First-principles data

We ran r²SCAN on an In atom (bonded to 5 O; 3.93 Å from the defect) at an O vacancy (charge +2; the missing O was bonded to 1 In, 1 Ga and 2 Zn; nearest metals Ga at 2.2 Å, In at 2.4 Å, Zn at 2.7 Å, Zn at 2.9 Å and Ga at 3.3 Å) in melt-quenched amorphous InGaZnO4 (quench rate 270 K/ps) (remark: such values missed their lab check, which had only other elements; a learned potential made the glass) and found that its C_Q (e²qQ/h) of ¹¹⁵In is 218 MHz and its asymmetry parameter η of the electric field gradient tensor is 0.36.
When an In atom (bonded to 5 O; 3.81 Å from the defect) at an O vacancy holding one H (charge +1; as H on metal; the missing O was bonded to 1 Ga and 2 Zn; nearest metals Ga at 1.9 Å, Zn at 2.0 Å, Zn at 2.8 Å, Zn at 3.0 Å and Zn at 3.3 Å) in In-Ga-Zn oxide (amorphous, 2:1:1 metal atomic ratio) is calculated with LAK on r2SCAN geometries (remark: such values missed their lab check, which had only other elements; a learned potential made the glass), the C_Q (e²qQ/h) of ¹¹⁵In is 284 MHz.
We ran r²SCAN on an In atom (bonded to 5 O; 2.71 Å from the defect) at interstitial H (charge -1; as a hydroxyl; nearest metals In at 2.6 Å, In at 2.7 Å, In at 2.7 Å, In at 2.8 Å and In at 2.9 Å) in In-Ga-Zn oxide (amorphous, 10:1:1 metal atomic ratio) (remark: such values missed their lab check, which had only other elements; a learned potential made the glass; it may ionize in a larger cell; metals trap two of the electrons, and in HSE06 such forms are almost never as stable as charge +1) and found that its C_Q (e²qQ/h) of ¹¹⁵In is -326 MHz and its asymmetry parameter η of the electric field gradient tensor is 0.80.
When an In atom (with a share of the trapped electrons; neighbours O at 2.12, 2.19, 2.21 and 2.30 Å; nearest metal In at 2.99 Å; 3.92 Å from the defect) at interstitial H (charge -1; as a hydroxyl; nearest metals In at 2.6 Å, In at 2.7 Å, In at 2.7 Å, In at 3.2 Å and In at 3.2 Å) in a-In2O3 is calculated with r²SCAN (remark: such values missed their lab check, which had only other elements; a learned potential made the glass; it may ionize in a larger cell; metals trap two of the electrons, and in HSE06 such forms are almost never as stable as charge +1; includes a lasting rearrangement of the glass), the C_Q (e²qQ/h) of ¹¹⁵In is 155 MHz and the asymmetry parameter η of the electric field gradient tensor is 0.79.